Relaxed structures from a DFT study of Al(EtCp)Cl adsorbed on Al-terminated Ni2Al3(10-11)

They can include metastable forms and reference structures, such as a clean host or a free molecule. Learned potentials proposed many of the starting structures, and made any amorphous part.

A slab (Al61C7ClH9Ni30), relaxed in rev-vdW-DF2 with the first 50 atoms held:
108
Lattice="11.7163 0 0 -5.5533 10.3166 0 0 0 27.5" pbc="T T F"
Al 5.361 1.13 6
Al 1.908 3.193 6
Al -1.546 5.256 6
Al 6.716 7.32 6
Al 3.262 9.383 6
Al 2.685 0.572 6.108
Al 8.154 1.882 6.054
Al -0.769 2.635 6.108
Al 4.7 3.946 6.054
Al 7.493 4.698 6.108
Al 1.246 6.009 6.054
Al 4.039 6.762 6.108
Al -2.208 8.072 6.054
Al 0.585 8.825 6.108
Al 6.055 10.136 6.054
Ni 9.837 0.777 7.418
Ni 6.383 2.841 7.418
Ni 2.929 4.904 7.418
Ni -0.524 6.967 7.418
Ni -3.978 9.031 7.418
Ni 7.162 0.221 7.528
Ni 3.708 2.284 7.528
Ni 0.254 4.348 7.528
Ni -3.2 6.411 7.528
Ni 5.063 8.474 7.528
Al 2.598 0.427 8.839
Al -0.856 2.49 8.839
Al 7.407 4.553 8.839
Al 3.953 6.617 8.839
Al 0.499 8.68 8.839
Al 5.391 1.179 8.892
Al 8.184 1.932 8.946
Al 1.937 3.243 8.892
Al 4.73 3.995 8.946
Al -1.517 5.306 8.892
Al 1.276 6.059 8.946
Al 6.746 7.369 8.892
Al -2.178 8.122 8.946
Al 3.292 9.433 8.892
Al 6.085 10.185 8.946
Ni 7.074 0.074 10.257
Ni 3.62 2.138 10.257
Ni 0.166 4.201 10.257
Ni -3.287 6.264 10.257
Ni 4.975 8.328 10.257
Ni 0.945 1.582 10.366
Ni 9.207 3.645 10.366
Ni 5.753 5.708 10.366
Ni 2.299 7.771 10.366
Ni -1.155 9.835 10.366
Al 8.106 1.793 11.639
Al 4.642 3.869 11.643
Al -2.247 7.981 11.641
Al 5.997 10.052 11.632
Al 2.604 0.438 11.694
Al -0.826 2.54 11.746
Al 7.42 4.572 11.708
Al 1.187 5.912 11.666
Al 3.969 6.634 11.708
Al 0.507 8.702 11.707
Al 5.413 1.224 11.77
Al 1.967 3.276 11.789
Al -1.504 5.346 11.797
Al 6.775 7.41 11.77
Al 3.309 9.463 11.766
Ni 9.864 0.825 13.235
Ni 0.822 1.397 13.172
Ni 9.107 3.45 13.182
Ni 5.667 5.522 13.195
Ni 2.196 7.598 13.174
Ni -1.276 9.671 13.189
Ni 6.424 2.932 13.268
Ni 2.968 5.009 13.256
Ni -0.451 7.049 13.253
Ni -3.914 9.109 13.264
Al 2.714 0.68 14.434
Al 7.988 1.62 14.422
Al 4.5 3.674 14.409
Al -2.346 7.773 14.407
Al 5.889 9.842 14.398
Al 5.343 1.12 14.469
Al 1.824 3.217 14.514
Al 7.57 4.759 14.462
Al -1.485 5.192 14.528
Al 4.092 6.82 14.463
Al 6.73 7.29 14.472
Al 0.603 8.889 14.464
Al 3.234 9.357 14.476
Al -0.83 2.517 14.568
Al 1.183 5.908 14.583
Al 0.099 4.064 16.478
H 1.698 0.623 16.743
Cl 1.279 6.091 16.96
H 10.334 0.525 17.409
C 1.514 0.742 17.843
C 10.746 1.477 17.75
H 8.934 2.775 17.838
C 0.398 1.718 18.033
C 10.007 2.65 17.979
H 3.219 2.075 18.087
H -4.365 10.06 18.18
H 3.6 0.359 18.321
C 0.52 3.076 18.42
C -0.811 3.674 18.388
C 2.836 1.129 18.5
H 1.407 3.552 18.834
H -1.082 4.631 18.832
H 2.718 1.251 19.586

A slab (Al61C7ClH9Ni30), relaxed in rev-vdW-DF2 with the first 50 atoms held:
108
Lattice="11.7163 0 0 -5.5533 10.3166 0 0 0 27.5" pbc="T T F"
Al 5.361 1.13 6
Al 1.908 3.193 6
Al -1.546 5.256 6
Al 6.716 7.32 6
Al 3.262 9.383 6
Al 2.685 0.572 6.108
Al 8.154 1.882 6.054
Al -0.769 2.635 6.108
Al 4.7 3.946 6.054
Al 7.493 4.698 6.108
Al 1.246 6.009 6.054
Al 4.039 6.762 6.108
Al -2.208 8.072 6.054
Al 0.585 8.825 6.108
Al 6.055 10.136 6.054
Ni 9.837 0.777 7.418
Ni 6.383 2.841 7.418
Ni 2.929 4.904 7.418
Ni -0.524 6.967 7.418
Ni -3.978 9.031 7.418
Ni 7.162 0.221 7.528
Ni 3.708 2.284 7.528
Ni 0.254 4.348 7.528
Ni -3.2 6.411 7.528
Ni 5.063 8.474 7.528
Al 2.598 0.427 8.839
Al -0.856 2.49 8.839
Al 7.407 4.553 8.839
Al 3.953 6.617 8.839
Al 0.499 8.68 8.839
Al 5.391 1.179 8.892
Al 8.184 1.932 8.946
Al 1.937 3.243 8.892
Al 4.73 3.995 8.946
Al -1.517 5.306 8.892
Al 1.276 6.059 8.946
Al 6.746 7.369 8.892
Al -2.178 8.122 8.946
Al 3.292 9.433 8.892
Al 6.085 10.185 8.946
Ni 7.074 0.074 10.257
Ni 3.62 2.138 10.257
Ni 0.166 4.201 10.257
Ni -3.287 6.264 10.257
Ni 4.975 8.328 10.257
Ni 0.945 1.582 10.366
Ni 9.207 3.645 10.366
Ni 5.753 5.708 10.366
Ni 2.299 7.771 10.366
Ni -1.155 9.835 10.366
Al 8.114 1.791 11.647
Al 4.657 3.862 11.638
Al 1.197 5.921 11.648
Al -2.267 8.005 11.64
Al 2.604 0.446 11.714
Al -0.834 2.525 11.739
Al 7.42 4.575 11.713
Al -1.499 5.37 11.744
Al 3.973 6.647 11.724
Al 0.51 8.703 11.706
Al 6.002 10.037 11.673
Al 5.417 1.22 11.773
Al 1.974 3.277 11.764
Al 6.778 7.408 11.76
Al 3.312 9.477 11.75
Ni 9.917 0.826 13.244
Ni 0.817 1.404 13.208
Ni 9.101 3.473 13.181
Ni 5.637 5.514 13.2
Ni 2.187 7.577 13.194
Ni -1.26 9.653 13.206
Ni 6.448 2.917 13.281
Ni 2.978 4.984 13.258
Ni -0.48 7.072 13.25
Ni -3.952 9.128 13.287
Al 8.044 1.609 14.428
Al 4.516 3.638 14.402
Al -1.54 5.244 14.424
Al 1.074 5.744 14.432
Al 6.648 7.334 14.445
Al -2.401 7.786 14.403
Al 3.308 9.338 14.427
Al 2.735 0.667 14.452
Al 5.385 1.098 14.477
Al 1.853 3.192 14.46
Al 7.546 4.793 14.457
Al 4.057 6.794 14.497
Al 0.65 8.893 14.46
Al -0.811 2.647 14.577
Al 5.967 9.969 14.626
Cl 6.174 10.187 16.973
Al -0.898 2.178 17.07
H 7.412 3.168 17.207
H 7.601 0.667 17.684
H -2.194 4.989 17.752
H 6.016 1.332 18.116
C 7.628 2.785 18.223
C -1.834 4.088 18.247
C 7.087 1.365 18.365
C 9.099 2.928 18.499
H 0.34 4.522 18.534
C -0.5 3.84 18.644
H 7.082 3.459 18.907
C 9.969 1.946 19.069
C -0.43 2.511 19.16
H 9.688 0.946 19.388
H 7.206 0.989 19.392
H 0.449 2.018 19.566

A slab (Al61C7ClH9Ni30), relaxed in rev-vdW-DF2 with the first 50 atoms held:
108
Lattice="11.7163 0 0 -5.5533 10.3166 0 0 0 27.5" pbc="T T F"
Al 5.361 1.13 6
Al 1.908 3.193 6
Al -1.546 5.256 6
Al 6.716 7.32 6
Al 3.262 9.383 6
Al 2.685 0.572 6.108
Al 8.154 1.882 6.054
Al -0.769 2.635 6.108
Al 4.7 3.946 6.054
Al 7.493 4.698 6.108
Al 1.246 6.009 6.054
Al 4.039 6.762 6.108
Al -2.208 8.072 6.054
Al 0.585 8.825 6.108
Al 6.055 10.136 6.054
Ni 9.837 0.777 7.418
Ni 6.383 2.841 7.418
Ni 2.929 4.904 7.418
Ni -0.524 6.967 7.418
Ni -3.978 9.031 7.418
Ni 7.162 0.221 7.528
Ni 3.708 2.284 7.528
Ni 0.254 4.348 7.528
Ni -3.2 6.411 7.528
Ni 5.063 8.474 7.528
Al 2.598 0.427 8.839
Al -0.856 2.49 8.839
Al 7.407 4.553 8.839
Al 3.953 6.617 8.839
Al 0.499 8.68 8.839
Al 5.391 1.179 8.892
Al 8.184 1.932 8.946
Al 1.937 3.243 8.892
Al 4.73 3.995 8.946
Al -1.517 5.306 8.892
Al 1.276 6.059 8.946
Al 6.746 7.369 8.892
Al -2.178 8.122 8.946
Al 3.292 9.433 8.892
Al 6.085 10.185 8.946
Ni 7.074 0.074 10.257
Ni 3.62 2.138 10.257
Ni 0.166 4.201 10.257
Ni -3.287 6.264 10.257
Ni 4.975 8.328 10.257
Ni 0.945 1.582 10.366
Ni 9.207 3.645 10.366
Ni 5.753 5.708 10.366
Ni 2.299 7.771 10.366
Ni -1.155 9.835 10.366
Al 8.116 1.791 11.645
Al 4.65 3.86 11.635
Al 1.19 5.917 11.627
Al -2.267 7.992 11.626
Al 2.607 0.433 11.681
Al -0.851 2.512 11.716
Al 7.413 4.572 11.712
Al 3.966 6.643 11.716
Al 0.509 8.695 11.703
Al 5.993 10.034 11.675
Al 5.418 1.22 11.768
Al 1.959 3.277 11.755
Al -1.5 5.344 11.765
Al 6.772 7.407 11.798
Al 3.306 9.464 11.818
Ni 0.855 1.429 13.154
Ni 9.08 3.475 13.204
Ni 2.957 4.952 13.212
Ni 5.614 5.538 13.205
Ni -0.504 7.05 13.248
Ni 2.185 7.563 13.176
Ni -3.929 9.136 13.235
Ni -1.247 9.642 13.178
Ni 9.915 0.836 13.288
Ni 6.45 2.915 13.27
Al 2.762 0.657 14.408
Al 8.026 1.605 14.43
Al 4.526 3.636 14.398
Al 1.058 5.729 14.388
Al -2.408 7.802 14.393
Al 5.398 1.08 14.466
Al -0.742 2.703 14.473
Al 1.882 3.181 14.47
Al 7.503 4.809 14.469
Al -1.578 5.249 14.468
Al 6.636 7.376 14.541
Al 0.629 8.85 14.461
Al 3.93 6.626 14.559
Al 3.264 9.325 14.567
Al 6.06 10.073 14.585
Al 4.9 8.362 16.361
H -2.209 8.502 16.755
H 1.922 0.822 17.037
Cl 3.878 6.309 16.964
H 10.993 1.124 17.334
C 1.229 0.054 17.391
C 11.562 0.21 17.506
C -2.556 8.522 17.818
H -3.029 6.4 17.881
C -3.947 9.077 17.862
C 5.467 9.307 18.091
H -1.353 6.786 18.332
C 6.614 8.437 18.309
H -1.863 9.232 18.306
C -2.395 7.128 18.412
H 4.577 9.304 18.726
H 6.558 7.444 18.753
H -2.677 7.115 19.475

A slab (Al61C7ClH9Ni30), relaxed in rev-vdW-DF2 with the first 50 atoms held:
108
Lattice="11.7163 0 0 -5.5533 10.3166 0 0 0 27.5" pbc="T T F"
Al 5.361 1.13 6
Al 1.908 3.193 6
Al -1.546 5.256 6
Al 6.716 7.32 6
Al 3.262 9.383 6
Al 2.685 0.572 6.108
Al 8.154 1.882 6.054
Al -0.769 2.635 6.108
Al 4.7 3.946 6.054
Al 7.493 4.698 6.108
Al 1.246 6.009 6.054
Al 4.039 6.762 6.108
Al -2.208 8.072 6.054
Al 0.585 8.825 6.108
Al 6.055 10.136 6.054
Ni 9.837 0.777 7.418
Ni 6.383 2.841 7.418
Ni 2.929 4.904 7.418
Ni -0.524 6.967 7.418
Ni -3.978 9.031 7.418
Ni 7.162 0.221 7.528
Ni 3.708 2.284 7.528
Ni 0.254 4.348 7.528
Ni -3.2 6.411 7.528
Ni 5.063 8.474 7.528
Al 2.598 0.427 8.839
Al -0.856 2.49 8.839
Al 7.407 4.553 8.839
Al 3.953 6.617 8.839
Al 0.499 8.68 8.839
Al 5.391 1.179 8.892
Al 8.184 1.932 8.946
Al 1.937 3.243 8.892
Al 4.73 3.995 8.946
Al -1.517 5.306 8.892
Al 1.276 6.059 8.946
Al 6.746 7.369 8.892
Al -2.178 8.122 8.946
Al 3.292 9.433 8.892
Al 6.085 10.185 8.946
Ni 7.074 0.074 10.257
Ni 3.62 2.138 10.257
Ni 0.166 4.201 10.257
Ni -3.287 6.264 10.257
Ni 4.975 8.328 10.257
Ni 0.945 1.582 10.366
Ni 9.207 3.645 10.366
Ni 5.753 5.708 10.366
Ni 2.299 7.771 10.366
Ni -1.155 9.835 10.366
Al 4.658 3.862 11.638
Al 1.198 5.922 11.645
Al -2.268 8.005 11.641
Al 2.603 0.446 11.714
Al 8.112 1.788 11.653
Al -0.834 2.524 11.738
Al 7.421 4.576 11.714
Al -1.498 5.369 11.742
Al 3.974 6.647 11.724
Al 0.511 8.705 11.708
Al 3.314 9.478 11.748
Al 6.002 10.037 11.674
Al 5.416 1.22 11.775
Al 1.975 3.279 11.76
Al 6.778 7.408 11.761
Ni 9.916 0.829 13.24
Ni 0.817 1.403 13.212
Ni 9.103 3.475 13.174
Ni 5.637 5.513 13.2
Ni -0.481 7.072 13.249
Ni 2.188 7.579 13.193
Ni -1.258 9.654 13.205
Ni 6.451 2.914 13.284
Ni 2.98 4.985 13.26
Ni -3.952 9.129 13.288
Al 1.857 3.191 14.45
Al 4.518 3.635 14.403
Al -1.545 5.247 14.421
Al 1.073 5.743 14.423
Al 6.652 7.33 14.446
Al -2.398 7.792 14.406
Al 3.298 9.347 14.425
Al 2.741 0.668 14.451
Al 5.397 1.093 14.483
Al 8.06 1.632 14.454
Al 7.544 4.787 14.46
Al 4.06 6.801 14.496
Al 0.644 8.883 14.467
Al -0.806 2.656 14.576
Al 5.962 9.966 14.624
Al -1.039 2.128 17.049
Cl 6.162 10.191 16.97
H -0.069 5.587 17.52
H 1.837 3.905 17.623
H 9.053 4.765 17.689
C 9.54 3.936 18.203
H 7.924 2.384 18.265
H 2.287 5.484 18.302
C 1.632 4.612 18.443
C 8.95 2.676 18.48
C 0.164 5.037 18.45
C -0.815 3.906 18.594
C 9.944 1.844 19.074
C -0.556 2.602 19.129
H -0.008 5.754 19.273
H 9.812 0.82 19.415
H 1.921 4.129 19.389
H 0.39 2.248 19.532

A slab (Al61C7ClH9Ni30), relaxed in rev-vdW-DF2 with the first 50 atoms held:
108
Lattice="11.7163 0 0 -5.5533 10.3166 0 0 0 27.5" pbc="T T F"
Al 5.361 1.13 6
Al 1.908 3.193 6
Al -1.546 5.256 6
Al 6.716 7.32 6
Al 3.262 9.383 6
Al 2.685 0.572 6.108
Al 8.154 1.882 6.054
Al -0.769 2.635 6.108
Al 4.7 3.946 6.054
Al 7.493 4.698 6.108
Al 1.246 6.009 6.054
Al 4.039 6.762 6.108
Al -2.208 8.072 6.054
Al 0.585 8.825 6.108
Al 6.055 10.136 6.054
Ni 9.837 0.777 7.418
Ni 6.383 2.841 7.418
Ni 2.929 4.904 7.418
Ni -0.524 6.967 7.418
Ni -3.978 9.031 7.418
Ni 7.162 0.221 7.528
Ni 3.708 2.284 7.528
Ni 0.254 4.348 7.528
Ni -3.2 6.411 7.528
Ni 5.063 8.474 7.528
Al 2.598 0.427 8.839
Al -0.856 2.49 8.839
Al 7.407 4.553 8.839
Al 3.953 6.617 8.839
Al 0.499 8.68 8.839
Al 5.391 1.179 8.892
Al 8.184 1.932 8.946
Al 1.937 3.243 8.892
Al 4.73 3.995 8.946
Al -1.517 5.306 8.892
Al 1.276 6.059 8.946
Al 6.746 7.369 8.892
Al -2.178 8.122 8.946
Al 3.292 9.433 8.892
Al 6.085 10.185 8.946
Ni 7.074 0.074 10.257
Ni 3.62 2.138 10.257
Ni 0.166 4.201 10.257
Ni -3.287 6.264 10.257
Ni 4.975 8.328 10.257
Ni 0.945 1.582 10.366
Ni 9.207 3.645 10.366
Ni 5.753 5.708 10.366
Ni 2.299 7.771 10.366
Ni -1.155 9.835 10.366
Al 8.097 1.799 11.632
Al 4.652 3.856 11.638
Al 1.187 5.932 11.642
Al 6.015 10.045 11.642
Al 2.606 0.448 11.707
Al -0.85 2.502 11.698
Al 7.436 4.604 11.747
Al 3.966 6.635 11.708
Al -2.266 7.975 11.667
Al 0.515 8.698 11.709
Al 5.408 1.209 11.766
Al 1.96 3.287 11.769
Al -1.487 5.338 11.792
Al 6.758 7.41 11.794
Al 3.321 9.474 11.768
Ni 0.824 1.417 13.189
Ni 6.41 2.889 13.233
Ni 9.084 3.462 13.175
Ni 5.652 5.513 13.18
Ni 2.213 7.584 13.192
Ni -1.258 9.661 13.175
Ni 9.902 0.855 13.268
Ni 2.969 4.995 13.267
Ni -0.486 7.073 13.257
Ni -3.905 9.112 13.253
Al 7.988 1.59 14.397
Al -0.742 2.741 14.44
Al 4.533 3.682 14.421
Al 1.047 5.737 14.407
Al 5.918 9.837 14.41
Al 2.704 0.637 14.464
Al 5.335 1.103 14.477
Al 1.887 3.184 14.468
Al -1.631 5.281 14.52
Al 4.115 6.82 14.462
Al 6.777 7.254 14.522
Al 0.639 8.883 14.465
Al 3.276 9.35 14.466
Al 7.429 4.58 14.57
Al -2.271 7.971 14.584
Al 8.356 6.127 16.48
H 10.068 2.921 16.873
Cl -2.187 8.154 16.964
H 8.465 1.032 17.423
H 6.708 2.662 17.382
C 7.147 3.597 17.729
H 5.369 4.946 17.781
C 9.633 2.822 17.9
C 6.435 4.794 17.947
H 10.11 0.699 17.993
C 8.513 3.802 18.042
C 9.243 1.363 18.131
C 8.662 5.16 18.429
C 7.347 5.791 18.374
H -1.258 3.106 18.575
H 7.096 6.765 18.792
H -2.163 5.6 18.877
H 8.851 1.214 19.148

A slab (Al61C7ClH9Ni30), relaxed in rev-vdW-DF2 with the first 50 atoms held:
108
Lattice="11.7163 0 0 -5.5533 10.3166 0 0 0 27.5" pbc="T T F"
Al 5.361 1.13 6
Al 1.908 3.193 6
Al -1.546 5.256 6
Al 6.716 7.32 6
Al 3.262 9.383 6
Al 2.685 0.572 6.108
Al 8.154 1.882 6.054
Al -0.769 2.635 6.108
Al 4.7 3.946 6.054
Al 7.493 4.698 6.108
Al 1.246 6.009 6.054
Al 4.039 6.762 6.108
Al -2.208 8.072 6.054
Al 0.585 8.825 6.108
Al 6.055 10.136 6.054
Ni 9.837 0.777 7.418
Ni 6.383 2.841 7.418
Ni 2.929 4.904 7.418
Ni -0.524 6.967 7.418
Ni -3.978 9.031 7.418
Ni 7.162 0.221 7.528
Ni 3.708 2.284 7.528
Ni 0.254 4.348 7.528
Ni -3.2 6.411 7.528
Ni 5.063 8.474 7.528
Al 2.598 0.427 8.839
Al -0.856 2.49 8.839
Al 7.407 4.553 8.839
Al 3.953 6.617 8.839
Al 0.499 8.68 8.839
Al 5.391 1.179 8.892
Al 8.184 1.932 8.946
Al 1.937 3.243 8.892
Al 4.73 3.995 8.946
Al -1.517 5.306 8.892
Al 1.276 6.059 8.946
Al 6.746 7.369 8.892
Al -2.178 8.122 8.946
Al 3.292 9.433 8.892
Al 6.085 10.185 8.946
Ni 7.074 0.074 10.257
Ni 3.62 2.138 10.257
Ni 0.166 4.201 10.257
Ni -3.287 6.264 10.257
Ni 4.975 8.328 10.257
Ni 0.945 1.582 10.366
Ni 9.207 3.645 10.366
Ni 5.753 5.708 10.366
Ni 2.299 7.771 10.366
Ni -1.155 9.835 10.366
Al 8.115 1.796 11.645
Al 1.212 5.927 11.631
Al -2.264 7.995 11.635
Al 2.625 0.457 11.712
Al -0.861 2.498 11.695
Al 1.953 3.297 11.733
Al 4.636 3.84 11.707
Al 7.399 4.547 11.681
Al 0.506 8.684 11.694
Al 5.987 10.035 11.674
Al 5.436 1.222 11.751
Al -1.491 5.346 11.775
Al 3.982 6.677 11.769
Al 6.783 7.398 11.781
Al 3.298 9.469 11.83
Ni 0.859 1.427 13.14
Ni 9.091 3.473 13.204
Ni 2.996 4.942 13.213
Ni 5.626 5.554 13.167
Ni 2.189 7.581 13.212
Ni -3.945 9.139 13.242
Ni -1.254 9.649 13.179
Ni 9.908 0.86 13.289
Ni 6.427 2.95 13.284
Ni -0.482 7.063 13.277
Al 5.275 1.193 14.423
Al 7.97 1.573 14.396
Al -0.678 2.756 14.418
Al 2.038 3.118 14.402
Al 7.532 4.862 14.392
Al 1.071 5.654 14.354
Al -2.436 7.787 14.394
Al 0.654 8.952 14.423
Al 2.713 0.568 14.492
Al -1.568 5.257 14.482
Al 6.558 7.399 14.47
Al 3.306 9.331 14.595
Al 6.042 10.109 14.592
Al 4.694 3.884 14.746
Al 3.891 6.594 14.687
Al 4.921 8.402 16.46
H 7.348 3.493 16.626
C 4.571 4.619 16.683
C 3.9 6.02 16.7
Cl 0.058 0.047 16.949
H 2.827 5.983 16.952
H 3.946 3.855 17.191
C 5.858 4.832 17.42
H 5.528 2.036 17.54
C 6.883 3.753 17.605
C 4.705 6.887 17.712
C 5.928 6.074 17.959
C 6.305 2.461 18.196
H 7.705 4.128 18.235
H 7.089 1.699 18.32
H 6.77 6.429 18.559
H 4.163 7.139 18.641
H 5.848 2.653 19.178
